DFT results

[HISS] GaInSe2 in P4/mmm, #123: electronic DOS in a window of about ±0.4 eV centered on the Fermi energy = 0.316 states/eV per atom
[PBEsol] F3Sc in Pm-3m, #221, uniaxial [110] strain of -2%: total (electronic + ionic) dielectric constant = 8.1